FrGaS2(001) (C2/c) (8.2-Å-thick slab) was studied in TASK, where its calculated band gap equals 4.17 eV.
MgSc5Zn4(101) (P4/mmm) (9.7-Å-thick slab) was studied in vdW-DF-cx, where its calculated band gap equals 0.00 eV.
A (11-20)-oriented film of Pt2PdTe6 (~10 Å slab cut parallel to {10-10} of the hexagonal parent structure, with Se occupying the outermost Te sites) was studied in HSE06, where its calculated band gap equals 0.00 eV.
Within HSE03, YIrGa(001) (Pnma) (3.8-Å-thick slab) is found to have a calculated band gap of 0.00 eV.
tetragonal CsAuBr3 perovskite (I4/mmm) was studied in WC, where its calculated band gap equals 0.55 eV. Measurements on it find an optical gap of 1.6 eV (distorted perovskite, optical reflectivity).
Within PBEsol, Zn2In3(100) (P4/mbm) (7.2-Å-thick slab) is found to have a calculated band gap of 0.00 eV.
Nb6ZrV2Cr3 (Cmmm) was studied in r²SCAN, where its calculated band gap equals 0.00 eV.
Within HSE06, Cd3MgS3Se (Pmm2) is found to have a calculated band gap of 2.25 eV.
TiSn3S2Se6 (Cm) was studied in LDA, where its calculated band gap equals 0.00 eV.
Within HSE06, a (010)-oriented film of MgCdZn3Te5 (thickness ≈ 9 Å, indices referred to the ordered cell) is found to have a calculated band gap of 2.78 eV.
SnGeSeTe(010) (Cc) (8.4-Å-thick slab) was studied in HISS, where its calculated band gap equals 1.08 eV.
A (100) film of SrS3 (about 13 Å thick, with Se for the outermost S) was studied in HSE06, where its calculated band gap equals 2.32 eV.